Simulation summary

silicon, complex formed by an interstitial chromium atom and indium on a lattice site, charge 0, spin 5/2, about C3v symmetry, nucleus: Si with 4 Si at 2.32 to 2.36 Å, 4.82 Å from the atom with the most spin, mean of 3 alike by r2SCAN on HSE06 geometries → net spin on the atom (in its Voronoi cell) 0.016 electrons
gaseous Hf(OMe)4(NMe3), name: tetramethoxo(trimethylamine)hafnium by G0W0@ωB97X-D3(BJ)//ωB97X-D3(BJ) (remark: not checked against measurements) → binding energy of occupied level 7 (counted from the highest, with levels of like energy grouped) 13.5 eV, binding energy of occupied level 8 (counted from the highest, with levels of like energy grouped) 14.3 eV, binding energy of occupied level 9 (counted from the highest, with levels of like energy grouped) 14.5 eV, binding energy of occupied level 10 (counted from the highest, with levels of like energy grouped) 14.8 eV, binding energy of occupied level 11 (counted from the highest, with levels of like energy grouped) 14.9 eV, binding energy of occupied level 12 (counted from the highest, with levels of like energy grouped) 14.9 eV
reaction Ru(dmpd)2* → Ru(CH3C(CH2)CC(CH2)CH3)(dmpd)* + H* on Ru(10-11), dmpd: 2,4-dimethylpentadienyl by harmonic transition-state theory on optB88-vdW//rev-vdW-DF2 (remark: the same calculation in rev-vdW-DF2 missed its lab check on barriers; the barrier may be far too high, as the path may not begin at the reactant's lowest pose) → log10 of the forward rate constant in s⁻¹ (200 °C) 5.1, log10 of the forward rate constant in s⁻¹ (300 °C) 6.3, log10 of the forward rate constant in s⁻¹ (400 °C) 7.3, log10 of the reaction probability per collision from the gas (300 °C) 0.0
gaseous NbF5(NHMe2), name: (dimethylamine)pentafluoroniobium by PBE0-D3(BJ)//ωB97X-D3(BJ) (remark: not checked against measurements) → vertical ionization energy 11.38 eV, adiabatic ionization energy (the cation is in loosely held pieces) 8.86 eV, adiabatic electron affinity 1.29 eV, anion vertical detachment energy 1.94 eV
vitreous Si4O5N2, reaction Si-N + HBr → Si-Br + H-N of one molecule with one Si-N bond, reaction at one 1.75 Å bond selected for a low product state, where the attacked Si has 2 O and 2 N ligands and the departing N binds 3 Si at 88° and 137° to that bond by r2SCAN on r2SCAN+rVV10 geometries (remark: the same calculation in r2SCAN+rVV10 missed its lab check on reaction energies; a learned potential made the glass) → reaction energy (from the free gas and the empty glass, negative if favourable) -1.24 eV
ordered Hf0.5Zr0.5O2 (space group Pc, no. 7), complex formed by titanium at the hafnium position and gallium at the hafnium position, polar orthorhombic phase, Hf and Zr in alternate (001) planes, charge 0, spin 1/2, about C1 symmetry, nucleus: O with 2 Hf at 2.06 to 2.13 Å and 1 Zr at 2.17 Å, 4.77 Å from the atom with the most spin by hybrid DFT (HSE06) (remark: a lower, rearranged state exists) → principal ¹⁷O hyperfine value (smallest in size) -0.46 MHz, principal ¹⁷O hyperfine value (middle in size) -0.62 MHz, principal ¹⁷O hyperfine value (largest in size) -15.5 MHz, core-polarization part of the isotropic ¹⁷O hyperfine coupling 4.13 MHz
a-SiO2 with 4.1 F atoms/nm², etch step (*O)SiF3 + HF(g) → *OH + SiF4(g) (HF breaking the last Si-O back bond; once the site has reacted with 2 HF), surface Si with pre-reaction bonds to F of 1.56, 1.57 and 1.57 Å and to O of 1.60 Å, of which the 1.60 Å one breaks, lateral cell area 1.45 nm² by r2SCAN+rVV10 (remark: one patch of a glass that a learned potential made; one site of one small amorphous model; the surface is metastable, as it has a lower form) → change in the cell's outward dipole (at the transition state, from the surface before the step) 0.05 e Å, change in the cell's outward dipole (after the step, with any gaseous product gone, from the surface before the step) 0.17 e Å
amorphous In-Ga oxide (In:Ga = 3:1), O atom (bonded to 3 In and 1 Ga; 2.90 Å from the defect) (the lower in coupling of 2 such) at an O vacancy (charge 0; the missing O was bonded to 3 In and 1 Ga; nearest metals Ga at 1.6 Å, In at 2.0 Å, In at 2.3 Å, In at 2.7 Å and Ga at 3.4 Å) by HSE06 on r2SCAN geometries (remark: such values missed their lab check; a learned potential made the glass; it may ionize in a larger cell) → quadrupole coupling C_Q of ¹⁷O -3.19 MHz
carbon (space group Fd-3m, no. 227), niobium on a lattice site, charge 0, spin 1/2, about D2d symmetry, nucleus: C with 4 C at 1.54 to 1.56 Å, 2.95 Å from the atom with the most spin, mean of 8 alike by r2SCAN on HSE06 geometries (remark: in a test radical the isotropic part was over 25% off the all-electron value) → isotropic ¹³C hyperfine coupling a 2.71 MHz, axial ¹³C hyperfine coupling b (A∥ = a + 2b) 0.66 MHz
OH⁻-induced splitting of Zr(OH)3-OZr(OH)3 (ZrO2 model cluster) at its Zr–O bond under aqueous conditions, 4 more waters included explicitly, 1 mol dm⁻³ etchant, proceeds by hydrolysis by LC-ωPBE-D3(BJ)/SMD//B3LYP-D4 (remark: this method missed its lab check; the change with temperature is unreliable; the metal has fewer neighbors than in many solids, so may react far more easily than its film; the metal may hold too few waters; ωB97M-V's barriers on metals are below measured ones; forms with a further bridge, which can be much lower, were left out) → log10 of the Eyring rate per bond in s⁻¹ (80 °C, 1 mol/L of etchant) 6.2
missing O atom with S added, near the boundary of amorphous SiO2 on amorphous InGaZnO4, 5.6 Å from interface 1 on the amorphous SiO2 side by DFT (r2SCAN) (remark: one site in one model; a lower state of another sort isn't counted; not checked against measurements) → passivation reaction energy (negative if exothermic) exchanging atoms with orthorhombic S8 (Fermi level at mid-gap of amorphous InGaZnO4) 0.90 eV, passivation reaction energy (negative if exothermic) from H2S, releasing H2 (Fermi level at mid-gap of amorphous InGaZnO4) 1.18 eV
thermal MoI4/SiCl4/H2 ALD process for MoSi2 on the Si-terminated (10-11) face of hexagonal MoSi2, doses: 10 Pa for 2 s then 100 Pa for 10 s then 100 Pa for 10 s, with 5 s purges by a mean-field microkinetic model on r2SCAN+rVV10//rev-vdW-DF2 (worse than guessing on published processes) (remark: this model missed its lab check; growth from the precursor alone may be false; saturation is unsure, as dense layers rebuild the surface; unlimited, CVD-like growth from an endless supply of gas, off the film's composition, with solid MoI2 favoured) → net Mo growth per cycle (200 °C) 0.27 atoms/nm², net Si growth per cycle (200 °C) 0.00 atoms/nm², net Mo growth per cycle (300 °C) 20 atoms/nm², net Si growth per cycle (300 °C) 0.00 atoms/nm², net Mo growth per cycle (400 °C) 480 atoms/nm², net Si growth per cycle (400 °C) 0.088 atoms/nm²
hydroxylated monoclinic HfO2(-111) slab carrying 2.3 bridging and 2.3 terminal OH groups per square nanometer, band of the antisymmetric Hf-O stretch of O bonded to C and two Hf (mixed with the symmetric Hf-O stretch of OH bonded to two Hf; one mode per cell) at the reacting site after the step O-H* + Hf(OMe)4 → O-Hf(OMe)3* + MeOH, supercell cross-section 1.3 nm² by r2SCAN+rVV10 (remark: the product may have lower forms; less sure, as it couples to atoms that were held) → share of the named motion in the band 40 %
copper (space group Fm-3m, no. 225), adsorbed atomic I on the (100) surface, stepped (9 -1 1) surface without reconstruction, 11.4 Å terraces, step edges parallel to [011], one I for every 7.6 Å of step, at the terrace center and 4-fold coordinated by terrace Cu by DFT (PBEsol) → height above the unrelaxed terrace 1.96 Å, shortest I-Cu distance 2.66 Å
tetragonal SrTiO3(001) (TiO2 termination), clean at the outset, after O→F exchange of 5.0 O per nm² with 2 F per O removed, removal of one surface atom as TiF4(g), 1.21 nm^2 surface supercell by r2SCAN+rVV10 (remark: not checked against measurements; a rebuilt layer, which a real surface needn't reach; an upper bound; the slab may be too thin) → removal energy (at the easiest site found, with any ligands taken from the surface) 6.52 eV
corundum (alumina), iridium at the aluminum position, charge state -2, total spin 1, approximate point group C3 by PBEsol on HSE06 geometries (remark: this charge is never the stable one) → net spin on all the Al atoms 0.02 electrons, net spin on all the Ir atoms 1.45 electrons, net spin on all the O atoms 0.53 electrons